Computed values

Cu3SbSe4 [I-42m], P substituting for Sb, 1 in 4
functional: GGA-PBEsol
energy of substitution: 0.4 eV

Ga₇As₂Sb₅ [I-4m2], Sn replacing Sb (Sn_Sb) (site 3 of 3), on 1 of 10 sublattice sites
functional: r2SCAN meta-GGA
energy of substitution: 0.9 eV

delafossite copper indium oxide [R-3m], Ga replacing In (Ga_In), on 1 of 7 sublattice sites
functional: DFT-LDA
remark: doubtful: it includes the strain energy of another functional's geometry
energy of substitution: -0.7 eV

silver metaborate [I-42d], S replacing O (S_O), on 1 of 16 sublattice sites
functional: HSE06 hybrid DFT
remark: doubtful: it includes the strain energy of another functional's geometry
energy of substitution: 1.9 eV

Co3NiSi8 [P4/mmm], As substituting for Si (next to 2 Co and 2 Ni), 1 in 32
functional: r2SCAN meta-GGA
energy of substitution: 0.9 eV

Hf4AlC2Sb [P-6m2], Ge substituting for Sb, 1 in 4
functional: r2SCAN meta-GGA
energy of substitution: -0.3 eV

GaAl₄PAs₄ [P1], Sb replacing As (Sb_As) (site 4 of 4), on 1 of 12 sublattice sites
functional: HSE06 hybrid DFT
energy of substitution: 0.9 eV

lacroixite (NaAlPO₄F), Ge replacing P (Ge_P), on 1 of 4 sublattice sites
functional: HSE06 hybrid DFT
energy of substitution: 5.8 eV

InGa₅BAs₇ [R3m], Sn replacing In (Sn_In), on 1 of 4 sublattice sites
functional: PET-OMat-S (machine-learned potential)
energy of substitution: 0.2 eV

zirconium cobalt phosphide (Zr₂Co₁₂P₇) [P-6], Sc replacing Zr (Sc_Zr) (18-fold site), on 1 of 4 sublattice sites
functional: optPBE-vdW
remark: doubtful: it includes the strain energy of another functional's geometry
energy of substitution: -0.2 eV

theta-aluminium oxide [C2/m], Cr replacing Al (Cr_Al) (6-fold site), on 1 of 12 sublattice sites
functional: GAM
remark: doubtful: it includes the strain energy of another functional's geometry
energy of substitution: 2.0 eV

molybdenum copper selenide (MoCu₃Se₄) [P-43m], S replacing Se (S_Se), on 1 of 16 sublattice sites
functional: DFT-LDA
remark: doubtful: it includes the strain energy of another functional's geometry
energy of substitution: -0.5 eV

Sc3GeN2 [P63/mmc], As substituting for N, 1 in 12
functional: GGA-PBEsol
energy of substitution: 3.6 eV

VMo₄GeSi₂ [C2/c], Zn replacing Ge (Zn_Ge), on 1 of 4 sublattice sites
functional: DFT-LDA
remark: doubtful: it includes the strain energy of another functional's geometry
energy of substitution: -0.1 eV

yttrium scandium selenide (YScSe₂) [R-3m], Te replacing Se (Te_Se), on 1 of 14 sublattice sites
functional: PET-OMat-S (machine-learned potential)
energy of substitution: 1.0 eV

PuRh3 [Pm-3m], Ni substituting for Rh, 1 in 24
functional: PET-OMat-S (machine-learned potential)
energy of substitution: 0.3 eV

cubic barium tin oxide [Pm-3m], Lu replacing Sn (Lu_Sn), on 1 of 8 sublattice sites
functional: MACE-MPA-0 (machine-learned potential)
energy of substitution: -4.2 eV

smirnite (Bi₂TeO₅), P replacing Bi (P_Bi) (3-fold site), on 1 of 8 sublattice sites
functional: r2SCAN+D3(BJ)
energy of substitution: -0.8 eV

intermetallic MgSc₃Au₂ [Pmc2₁], In replacing Mg (In_Mg), on 1 of 4 sublattice sites
functional: DFT-LDA
remark: doubtful: it includes the strain energy of another functional's geometry
energy of substitution: -0.3 eV

hexagonal tantalum heminitride [P-31m], Na replacing Ta (Na_Ta), on 1 of 18 sublattice sites
functional: r2SCAN meta-GGA
energy of substitution: 2.3 eV

intermetallic Au₁₀Zn₂Bi [P-1], Ga replacing Zn (Ga_Zn) (site 1 of 2), on 1 of 4 sublattice sites
functional: r2SCAN meta-GGA
remark: doubtful: it includes the strain energy of another functional's geometry
energy of substitution: 0.1 eV

2H-tungsten(IV) selenide, Hf replacing W (Hf_W), on 1 of 8 sublattice sites
functional: HSE06 hybrid DFT
remark: doubtful: it includes the strain energy of another functional's geometry
energy of substitution: -0.7 eV

Cs₂GeSb₂ [C2/c], In replacing Ge (In_Ge), on 1 of 6 sublattice sites
functional: GGA-PBEsol
energy of substitution: 0.1 eV

Zr₃GeO₈ [I-42m], Re replacing Zr (Re_Zr) (4-fold site), on 1 of 12 sublattice sites
functional: r2SCAN+rVV10
energy of substitution: 8.6 eV